Simulation summary

MgP2ZrS6, two-dimensional crystal | DFT (LDA) (remark: doubtful: the cells may be in different spin or electronic states, so their differences needn't come from the stated change) | E_vac − E_F 4.5 eV
tantalum molybdenum selenide TaMoSe4, two-dimensional crystal | DFT-PBEsol | E_vac − E_F 5.5 eV
Si, two-dimensional crystal | DFT-PBE | E_vac − E_F 4.6 eV
molybdenum tin sulfide MoSnS4, two-dimensional crystal, with the lattice vectors of ZrSnS4 | DFT-PBE | E_vac − E_F 5.8 eV
ordered ReTe1.5S0.5, two-dimensional crystal | DFT (LDA) (remark: doubtful) | E_vac − E_F 4.5 eV
cadmium carbide CdC12, two-dimensional crystal | DFT-PBEsol | E_vac − E_F 4.3 eV
iridium molybdenum oxide IrMoO4, two-dimensional crystal | DFT-PBE | E_vac − E_F 6.5 eV
hafnium titanium selenide Hf2TiSe6, two-dimensional crystal, uniaxial ΔL/L_0 = +1% along the in-plane direction orthogonal to a shortest lattice vector | DFT-PBEsol | E_vac − E_F 5.3 eV
ordered Zr0.5Ti0.5Se2, two-dimensional crystal, isotropic in-plane strain of +0.5% | DFT-PBEsol | E_vac − E_F 5.4 eV
ordered NbS1.5Se0.5, two-dimensional crystal, isotropic in-plane strain of +1.2% | DFT-PBE (remark: doubtful) | E_vac − E_F 6.0 eV
niobium molybdenum sulfide NbMoS4, two-dimensional crystal, uniaxial ΔL/L_0 = +0.75% along the in-plane direction orthogonal to a shortest lattice vector | PW91 | E_vac − E_F 6.0 eV
Cr2Te2P, two-dimensional crystal | WC (remark: not the ground state) | E_vac − E_F 4.9 eV
Ni2SeTe, sheet | rSCAN (remark: doubtful) | E_vac − E_F 5.1 eV
PtHfSeSTe2, two-dimensional crystal | hybrid DFT (HSE06) (remark: doubtful: the step to a band edge, which was taken from another method's bands, may not hold here) | E_vac − E_F 4.5 eV
MnGaAlS4, sheet | DFT-PBE (remark: not the ground state; doubtful) | E_vac − E_F 3.6 eV
SnTiSe2Te2, two-dimensional crystal, with the lattice vectors of HfSnSe2Te2 | DFT-PBE (remark: doubtful) | E_vac − E_F 5.1 eV
VSnS2Se2, sheet | AM05 | E_vac − E_F 5.5 eV
SnHfSSe3, two-dimensional crystal, with the lattice vectors of HfTiSSe3 | DFT-PBE (remark: doubtful) | E_vac − E_F 5.5 eV
titanium sulfide TiS2, two-dimensional crystal | DFT (LDA) (remark: doubtful) | E_vac − E_F 6.0 eV
Ga2Te2S, two-dimensional crystal, with the lattice vectors of In2Te2S | DFT-PBEsol | E_vac − E_F 5.5 eV
TiSn2S3Se3, sheet, -1% uniaxial strain along a shortest lattice vector | DFT-PBEsol (remark: doubtful) | E_vac − E_F 5.9 eV
hafnium tin sulfide Hf3SnS8, two-dimensional crystal | vdW-DF-C09 | E_vac − E_F 6.4 eV
tantalum oxide TaO2, two-dimensional crystal | r²SCAN+SOC | E_vac − E_F 6.9 eV
CuC2N2Te2, two-dimensional crystal | AM05 (remark: doubtful) | E_vac − E_F 4.3 eV
GeBiGaTe4, sheet | DFT (r2SCAN) (remark: doubtful) | E_vac − E_F 4.9 eV
Sn2TeSSe2, two-dimensional crystal | HSEsol (remark: doubtful) | E_vac − E_F 5.5 eV
GeSb2S4, sheet, on the lattice of GeSb2Se4 | rev-vdW-DF2 (remark: doubtful) | E_vac − E_F 6.4 eV
VS2, sheet | revPBE | E_vac − E_F 5.4 eV
CuTe, sheet | DFT-PBEsol | E_vac − E_F 4.4 eV
NbSSe, two-dimensional crystal | rSCAN (remark: doubtful) | E_vac − E_F 5.8 eV
tungsten selenide WSe2, two-dimensional crystal, ΔL/L_0 = +6% along the in-plane direction orthogonal to a shortest lattice vector, other dimensions clamped | DFT (LDA) | E_vac − E_F 5.1 eV
SnSSe, sheet, on the lattice of WSSe | DFT (r2SCAN) (remark: doubtful) | E_vac − E_F 5.5 eV